Computed values

## Rh1 Ru1, (10-11)-oriented film, ~9 Å thick ({20-21} of the parent hexagonal lattice), outermost Rh replaced by Ni
DFT (PBEsol) results
vacuum work function: 4.81 eV

## Cd1 Mg2 O4 Zn1 [No. 8], (010) facet, film 8.3 angstroms in thickness
optPBE-vdW results
IP: 5.80 eV

## Ge2 Ti2 W1 [No. 127]
hybrid DFT (HSE06) results
D(E) averaged from about 0.4 eV below to about 0.4 eV above E_F: 0.314 states/eV per atom

## Br4 Cl4 Cu2 In3 Tl1 [No. 38]
OFR2 results
remark: doubtful: it includes the strain energy of another functional's geometry
E_f: -0.78 eV atom⁻¹